crystal	system	method	remark	result
a-HfO2 functionalized with OH at 6.7 groups/nm²	C atom (bonded to 3 H and N; one of 6 alike) of intact adsorbed ZrCp(NMe2)3, coverage 0.84 per nm²	r2SCAN ΔSCF on r2SCAN+rVV10 geometries	not checked against measurements; one small patch, and a learned potential made the glass; a bond of the surface opens	C 1s XPS peak shift on the binding-energy scale, referenced to the C site bonded to 3 H and N in the gas-phase ZrCp(NMe2)3 precursor -0.93 eV; initial-state part of the C 1s shift (relative to C bonded to 3 H and N in gaseous ZrCp(NMe2)3) -0.16 eV; final-state (screening) part of the C 1s shift (relative to C bonded to 3 H and N in gaseous ZrCp(NMe2)3) -0.77 eV
(101) surface of α-cristobalite SiO2 with a single-silanol density of 4.9 nm⁻²	C atom (in C4H12N, which has no bond to the surface; bonded to 2 H, N and C; one of 2 alike) of reacted HNEt2 (turned into C4H12N (with H from the slab, with no bond to the surface)), coverage 0.61 per nm²	r2SCAN ΔSCF on r2SCAN+rVV10 geometries	not checked against measurements; other products may be lower	core-level C 1s binding-energy shift (relative to C bonded to 2 H, N and C in gaseous HNEt2) 0.77 eV; initial-state part of the C 1s shift (relative to C bonded to 2 H, N and C in gaseous HNEt2) 1.53 eV; final-state (screening) part of the C 1s shift (relative to C bonded to 2 H, N and C in gaseous HNEt2) -0.76 eV
bare Ru(0001)	C atom (in CH3; bonded to 3 H, and to 3 Ru of the surface) of reacted SiMe3F (split into C2H6FSi (on Ru) and CH3 (on Ru)), coverage 0.99 per nm²	r2SCAN ΔSCF on r2SCAN+rVV10 geometries	not checked against measurements; other products may be lower	core-level C 1s binding-energy shift (relative to C bonded to 3 H and Si in gaseous SiMe3F, after adding the adsorbate-free surface's work function) -0.54 eV; initial-state part of the C 1s shift (relative to C bonded to 3 H and Si in gaseous SiMe3F, after adding the adsorbate-free surface's work function) 3.04 eV; final-state (screening) part of the C 1s shift (relative to C bonded to 3 H and Si in gaseous SiMe3F, after adding the adsorbate-free surface's work function) -3.58 eV
clean (111) surface of rhodium	C atom (bonded to 3 H and C; 6.5 Å above the adsorbate-free surface's top heavy atom) of intact adsorbed Si(OEt)4, coverage 1.01 per nm²	r2SCAN ΔSCF on r2SCAN+rVV10 geometries	not checked against measurements; the hole is probably overscreened in this small cell; a charge-transfer final state, so the main line may lie higher	core-level C 1s binding-energy shift (relative to C bonded to 3 H and C in gaseous Si(OEt)4, after adding the adsorbate-free surface's work function) 1.40 eV; final-state (screening) part of the C 1s shift (relative to C bonded to 3 H and C in gaseous Si(OEt)4, after adding the adsorbate-free surface's work function) -0.93 eV
clean (100) surface of copper	C atom (bonded to 2 H, O and C) of intact adsorbed EtOH, coverage 0.99 per nm²	r2SCAN ΔSCF on r2SCAN+rVV10 geometries	not checked against measurements	core-level C 1s binding-energy shift (relative to C bonded to 2 H, O and C in gaseous EtOH, after adding the adsorbate-free surface's work function) -1.11 eV; initial-state part of the C 1s shift (relative to C bonded to 2 H, O and C in gaseous EtOH, after adding the adsorbate-free surface's work function) 1.23 eV; final-state (screening) part of the C 1s shift (relative to C bonded to 2 H, O and C in gaseous EtOH, after adding the adsorbate-free surface's work function) -2.34 eV
Ir(111)-(2×2)-O (θ = 1/4, fcc sites)	C atom (in C10H28N5Ta; bonded to N, and to 3 Ir of the surface) of reacted Ta(NMe2)5 (split into C10H28N5Ta (on Ir and O) and 2 × H (on Ir)), coverage 0.98 per nm²	PBEsol ΔSCF on r2SCAN+rVV10 geometries	not checked against measurements; other products may be lower	C 1s XPS chemical shift vs. C bonded to 3 H and N in gas-phase Ta[N(CH3)2]5 (adsorbate-free surface work function added) 0.02 eV
SiO2/4H-SiC (polar faces)	C atom (bonded to 4 Si at 1.79 to 1.86 Å; 2.7 Å from the defect's centre; 1.6 Å into the 4H-SiC from the interface at the Si face (0001) of 4H-SiC) at interstitial H (charge 0; spin moment 1 μB; 0.6 Å into the amorphous SiO2 from the interface at the Si face (0001) of 4H-SiC) in a stack	r2SCAN ΔSCF on HSE06 geometries	atoms' shifts narrowly missed their lab check; one small model of the interface; the mean of any spin-split line	change in the same atom's C 1s binding energy on introducing the defect 0.64 eV
p(2×2) asymmetric-dimer reconstruction of clean Si(100)	C atom (in CH3S; bonded to 3 H and S) of reacted MeSH (split into CH3S (on Si) and H (on Si)), coverage 0.85 per nm²	PBEsol ΔSCF on r2SCAN+rVV10 geometries	not checked against measurements; other products may be lower	core-level C 1s binding-energy shift (relative to C bonded to 3 H and S in gaseous MeSH) -1.62 eV
Mo(110), with half a layer of O in threefold hollows (2×1)	C atom (in C3H9Si; bonded to 3 H and Si; one of 3 alike) of reacted SiMe3Cl (split into C3H9Si (on O) and Cl (on Mo)), coverage 0.89 per nm²	PBEsol ΔSCF on r2SCAN+rVV10 geometries	not checked against measurements; other products may be lower	C 1s core-level shift relative to C bonded to 3 H and Si in gas-phase SiMe3Cl (adsorbate-free surface's work function added) -1.01 eV
β-Si3N4(0001) slab terminated by 6.0 NH2 and 6.0 NH per square nanometer of surface	C atom (in C2H5Zn; bonded to 2 H, C and Zn) of the adsorbed product of the step N-H* + ZnEt2 → N-ZnEt* + C2H6, coverage 0.67 per nm²	HSE06 ΔSCF on r2SCAN+rVV10 geometries	not checked against measurements; the product may have lower forms	core-level C 1s binding-energy shift (relative to C bonded to 2 H, C and Zn in gaseous ZnEt2) -2.02 eV
clean (110) surface of tungsten	C atom (in C4H10AlO; bonded to 3 H and Al) of reacted AlMe2(OiPr) (split into C4H10AlO (on W) and CH3 (on W)), coverage 0.88 per nm²	RPBE ΔSCF on r2SCAN+rVV10 geometries	not checked against measurements; other products may be lower; a charge-transfer final state, so the main line may lie higher	C 1s XPS chemical shift from C bound to 3 H and one Al in gas-phase (CH3)2AlOCH(CH3)2, with the work function of the surface before adsorption added -1.19 eV
(2×1)-reconstructed Si0.5Ge0.5(100) with each dimer atom capped by a single H	C atom (in CF2; bonded to 2 F, and to Si and Ge of the surface) of reacted CF2 (inserted into a surface Ge-Si bond), coverage 0.82 per nm²	r2SCAN ΔSCF on r2SCAN+rVV10 geometries	not checked against measurements; one random arrangement of the alloy; other products may be lower	C 1s binding energy shift relative to C bonded to 2 F in gas-phase CF2 -6.08 eV; C 1s binding-energy shift excluding final-state relaxation, relative to C coordinated to 2 F in gaseous CF2 -1.45 eV; C 1s final-state shift (screening part only) vs. C bonded to 2 F in CF2(g) -4.63 eV
pristine monoclinic ZrO2(-111)	C atom (bonded to 3 H and C; one of 2 alike) of intact adsorbed iPrOH, coverage 0.75 per nm²	HSE06 ΔSCF on r2SCAN+rVV10 geometries	not checked against measurements	core-level C 1s binding-energy shift (relative to C bonded to 3 H and C in gaseous iPrOH) -0.27 eV
bare a-InGaZnO4 surface	C atom (bonded to 3 H and N; one of 10 alike) of intact adsorbed Ta(NMe2)5, coverage 0.86 per nm²	r2SCAN ΔSCF on r2SCAN+rVV10 geometries	not checked against measurements; one small patch, and a learned potential made the glass; partly dissociated, with a bond stretched by over 18%; at best metastable, as a reacted form is lower; a bond of the surface opens	core-level C 1s binding-energy shift (relative to C bonded to 3 H and N in gaseous Ta(NMe2)5) 0.59 eV; initial-state part of the C 1s shift (relative to C bonded to 3 H and N in gaseous Ta(NMe2)5) 1.40 eV; final-state (screening) part of the C 1s shift (relative to C bonded to 3 H and N in gaseous Ta(NMe2)5) -0.81 eV
clean TiN(100)	C atom (bonded to H, C and N; one of 2 alike) of intact adsorbed 1,3-dimethylimidazol-2-ylidene, coverage 0.86 per nm²	r2SCAN ΔSCF on r2SCAN+rVV10 geometries	not checked against measurements; the hole is probably overscreened in this small cell; a charge-transfer final state, so the main line may lie higher	core-level C 1s binding-energy shift (relative to C bonded to H, C and N in gaseous IMe, after adding the adsorbate-free surface's work function) -1.52 eV; final-state (screening) part of the C 1s shift (relative to C bonded to H, C and N in gaseous IMe, after adding the adsorbate-free surface's work function) -2.68 eV
bare MgO(100)	C atom (bonded to 3 H and C; one of 2 alike) of intact adsorbed acetylacetone (enol), coverage 0.71 per nm²	PBEsol ΔSCF on r2SCAN+rVV10 geometries	not checked against measurements; at best metastable, as a reacted form is lower	shift in carbon 1s binding energy from that of carbon bonded to 3 H and one C and lying 1.50 Å from its heavy neighbour in gaseous acetylacetone (Hacac) -0.48 eV
clean (111) surface of aluminum	C atom (in C2H6N; bonded to 3 H and N; one of 2 alike) of the adsorbed product of the step SiMe3* → SiMe2* + Me* (earlier: SiMe3(NMe2) dissociates at its bond to NMe2), coverage 0.91 per nm²	r2SCAN ΔSCF on r2SCAN+rVV10 geometries	not checked against measurements; the product may have lower forms	C 1s core-level shift vs. C bound to 3 H and N in gas-phase DMATMS after adding the work function of the adsorbate-free surface -1.31 eV; initial-state contribution to the C 1s core-level shift relative to C bonded to 3 H and N in gas-phase SiMe3(NMe2), with the work function of the adsorbate-free surface added 0.88 eV; core-hole screening contribution to the C 1s BE shift with respect to C bonded to 3 H and one N in the free Me3SiNMe2 molecule, with the pre-adsorption work function added -2.19 eV
clean AlN(10-10)	C atom (in CH3; bonded to 3 H, and to Al of the surface; one of 2 alike) of reacted GaMe3 (split into CH3Ga (on Al and N) and 2 × CH3 (on Al)), coverage 1.08 per nm²	r2SCAN ΔSCF on r2SCAN+rVV10 geometries	not checked against measurements; other products may be lower	chemical shift ΔEb of the C 1s core level relative to C with 3 H and one Ga as bonded neighbours in an isolated Ga(CH3)3 molecule -1.78 eV; initial-state part of the C 1s shift (relative to C bonded to 3 H and Ga in gaseous GaMe3) -0.52 eV; final-state (screening) part of the C 1s shift (relative to C bonded to 3 H and Ga in gaseous GaMe3) -1.26 eV
bare a-Al2O3 surface	C atom (bonded to 3 H and Al; one of 2 alike) of intact adsorbed AlMe2Cl, coverage 0.90 per nm²	HSE06 ΔSCF on r2SCAN+rVV10 geometries	not checked against measurements; one small patch, and a learned potential made the glass; at best metastable, as a reacted form is lower	ΔEB(C 1s) relative to gaseous Me2AlCl (reference C bound to 3 H and Al) -1.04 eV
clean RuAl(110)	C atom (in C4H4S; bonded to H, C and S, and to Al and Ru of the surface) of reacted thiophene (rearranged), coverage 1.00 per nm²	RPBE ΔSCF on r2SCAN+rVV10 geometries	not checked against measurements; other products may be lower	core-level C 1s binding-energy shift (relative to C bonded to H, C and S in gaseous thiophene, after adding the adsorbate-free surface's work function) -1.61 eV
clean Si-Co-Si trilayer-terminated CoSi2(111)	C atom (in C6H16NSi; bonded to H, N and 2 C; one of 2 alike) of reacted SiH3(NiPr2) (split into C6H16NSi (on Co and Si) and H (on Co and Si)), coverage 0.91 per nm²	RPBE ΔSCF on r2SCAN+rVV10 geometries	not checked against measurements; other products may be lower	core-level C 1s binding-energy shift (relative to C bonded to H, N and 2 C in gaseous SiH3(NiPr2), after adding the adsorbate-free surface's work function) -0.84 eV